At the r²SCAN level, Sc3Pd4In (space group R-3m) shows a heat of formation of -0.89 eV atom⁻¹.

According to r²SCAN+U, Mn3O2F4 (space group P2_1/c) has an average volume per atom of 11.6 Å3/atom.

According to HSE, KBa3RuO6 (space group R-3c) has a calculated band gap of 2.88 eV.

At the HSE level, V4O7F5 (space group P1) shows a calculated Eg (direct) of 2.52 eV.

At the r²SCAN level, CaLa3Ir2 (space group Ibam) shows a shear modulus G of 12.6 GPa, an E of 35.4 GPa, a ν of 0.40, a crystal density of 7.76 g/cm3, a bulk modulus under hydrostatic loading of 61.7 GPa and a universal anisotropy index (5G_V/GR + KV/KR − 6) of 8.9.

At the r²SCAN level, Ca4Pd2Ag3 (space group P-3m1) shows a calculated band gap of 0.00 eV.

At the r²SCAN+rVV10 shifted to the HSE06 gap level, CsAlH (space group R-3m) shows a refractive index for 589 nm light polarised normal to the c axis of 2.72 and an index of refraction along c at a wavelength of 589 nm of 2.62.

According to r²SCAN+U, RaNi3V2O8(OH)2 (space group R-3m) has a H NQCC (absolute value) of 0.231 MHz and a highest pure quadrupole resonance frequency of hydrogen of 0.173 MHz.

According to r²SCAN+U, BaLa3Ti4O12 (space group P1) has a titanium 3d occupation number per atom of 2.1, a centroid of the occupied Ti 3d PDOS (E_VBM = 0) of -4.14 eV, an oxygen 2p occupation number per atom of 4.9 and a centroid of the occupied O 2p PDOS (E_VBM = 0) of -4.85 eV.

According to r²SCAN, Mg2Co2Ge (space group P4/mbm) has an average volume per atom of 15.1 Å3/atom.

According to r²SCAN, NiSc6S4 (space group Cmcm) has a nickel 3d density of states at the Fermi energy per eV per nickel atom of 0.37, a scandium 3d density of states at the Fermi energy per eV per scandium atom of 0.62 and a sulfur 3p density of states at the Fermi energy per eV per sulfur atom of 0.056.

At the r²SCAN level, Zr4RuRh3 (space group P4/mmm) shows an interband imaginary permittivity ε″ at 0.5 eV of 62, an interband imaginary permittivity ε″ at 0.75 eV of 36, an interband imaginary permittivity ε″ at 1 eV of 23, an interband imaginary permittivity ε″ at 1.25 eV of 17, an interband imaginary permittivity ε″ at 1.5 eV of 14 and an interband imaginary permittivity ε″ at 2 eV of 12.

According to r²SCAN+rVV10, Rb4LiCe3Te8 (space group R-3m) has an average volume per atom of 37.9 Å3/atom.

At the r²SCAN level, Mg4Pt5Sn6 (space group R3m) shows a ratio of absorption cross-section to particle volume for a small sphere suspended in water at wavelengths of 400 to 700 nm of 31 μm²/μm³ and a ratio of absorption cross-section to particle volume for a small sphere suspended in water at wavelengths of 700 to 1350 nm of 3.3 μm²/μm³.

According to r²SCAN, TiNb4Mn5 (space group P4/mmm) has a resistivity × MFP, worst axis of 16.2 ×10⁻¹⁶ Ω m².

According to r²SCAN+rVV10, C11H10N2O6 (space group P-1) has a m*_DOS (electrons) of 15 mₑ, an effective conduction band density of states (300 K) of 1.4e+21 cm^-3, an energy separation to the next conduction band of 0.10 eV, a hole DOS mass mdh of 18 mₑ, an effective density of states in the valence band at room temperature of 1.8e+21 cm^-3 and an energy offset between the first and second valence bands of 0.05 eV.

According to r²SCAN, MnPdPt4As (space group P4/mmm) has an interband imaginary permittivity ε″ at 3 eV of 15 and an interband imaginary permittivity ε″ at 5 eV of 7.0.

At the r²SCAN level, ErZnTl (space group P6_3/mmc) shows a shortest Zn–Tl distance of 2.66 angstrom and a shortest Er–Tl distance of 3.22 angstrom.

According to r²SCAN, Ni5Rh2Zn (space group Fmmm) has a volume dependence of the magnetic moment, ∂ln m/∂ln V of 1.17 and a bulk modulus under hydrostatic loading of 208 GPa.

According to r²SCAN, LiSmGe2 (space group Pnma) has a resistivity × MFP, worst axis of 44.1 ×10⁻¹⁶ Ω m².

At the r²SCAN level, SrLa2Ge6 (space group P6/mmm) shows a plasma energy of 4.60 eV, a root-mean-square Fermi velocity of 6.25 ×10⁵ m/s, a bulk resistivity × electron mean free path of 15.1 ×10⁻¹⁶ Ω m², a smallest intraband plasma frequency of 4.03 eV, a Drude plasma energy (maximum over directions) of 4.86 eV and a best-axis ρλ of 14.0 ×10⁻¹⁶ Ω m².

At the r²SCAN+U level, Mg3MnO4 (space group Cmmm) shows a B0 of 165 GPa.

At the r²SCAN+rVV10 level, Sr2InBi5 (space group I4/mmm) shows a real part of the dielectric function at 633 nm of -20 and an imaginary dielectric function ε2(633 nm) of 16.

At the r²SCAN level, MgIn3 (space group Pm-3m) shows an interband imaginary permittivity ε″ at 3 eV of 4.1 and an interband imaginary permittivity ε″ at 5 eV of 0.95.